Computed values

r2SCAN predicts that an O atom (bonded to 1 In and 3 Zn at 1.92 to 2.22 Å) in amorphous In-Ga-Zn oxide (In:Ga:Zn = 3:1:1) (defect-free, quenched sample 2) (remark: such values missed their lab check; a learned potential made the glass) has an electric quadrupole coupling constant C_Q of the O-17 nucleus of 1.40 MHz and an EFG tensor asymmetry of 0.89.
DD-RSH-CAM gives the Na_B defect in cubic boron arsenide a nearest-neighbour Na–As distance, charge state +1 of 2.41 Å, a Na displacement from the ideal lattice site, charge state +1 of 1.33 Å, a nearest-neighbour Na–As distance, charge state 0 of 2.37 Å, a Na displacement from the ideal lattice site, charge state 0 of 0.81 Å, a nearest-neighbour Na–B distance, charge state -1 of 2.33 Å and a Na displacement from the ideal lattice site, charge state -1 of 1.65 Å.